Computed values

## OH-terminated amorphous Al$_2$O$_3$ (7.2 OH nm⁻²), surface Al atom (bonded to 5 O, and to O of the adsorbate; 2.0 Å below the adsorbate-free surface's top heavy atom) beside intact adsorbed MeCHO, coverage 0.90 per nm²
r2SCAN ΔSCF on r2SCAN+rVV10 geometries results
remark: one small patch, and a learned potential made the glass; the surface is metastable, as it has a lower form; its calibration, in a metal, may not carry over; at best metastable, as a reacted form is lower
E$_B$(Al 2p3/2) (adsorbate-free surface E$_{vac}$ = 0, calibrated to one experimental line): 79.87 eV